ScNi12B6 (Cmc2_1, orthorhombic)
functional: DFT (r2SCAN)
cell volume per atom: 9.8 Å3/atom

CuGa5Se8 (P-42m, tetragonal)
functional: r2SCAN+rVV10
cell volume per atom: 23.4 Å3/atom